CaClO$_{3}$ScSr (P4/nmm) / r²SCAN+rVV10 / volume: 15.7 A^3/atom
Cr$_{16}$O$_{23}$ (C2) / r²SCAN+U / bulk modulus: 215 GPa
CaCuO2 (P4/mmm), transition: Néel / HSE06 fit to orders / mean-field Néel temperature T_N from HSE06 energy mapping: 774 K / paramagnetic Curie temperature θ$_{p}$ by energy-mapping analysis with HSE06: -905 K / magnon bandwidth W from a fit to HSE06 energies of magnetic configurations: 400 meV
BaN$_{18}$Ti$_{18}$ (P4/mmm), (001) face, another termination / r2SCAN meta-GGA / workfunction: 2.18 eV
Al$_{7}$Cu$_{10}$Se$_{20}$Ti$_{2}$Zn (I$\bar{4}$) / r2SCAN meta-GGA / D$_{calc}$: 4.88 g/cm3 / decomposition energy (negative if stable): 41 meV per atom / cohesive energy per atom: 3.88 eV/atom / density of states at the Fermi level: 0.14 per eV per atom
Co$_{2}$Ga$_{5}$Li$_{2}$Rh$_{2}$ (R$\bar{3}$m) / r2SCAN meta-GGA / ΔH$_{f}$: -0.43 eV/atom
Li15Au (P-6m2) / r2SCAN meta-GGA / ΔH$_{f}$: -0.08 eV/atom
Cu$_{2}$HfO$_{3}$ (P4/nmm) / r2SCAN meta-GGA / volume: 13.3 A^3/atom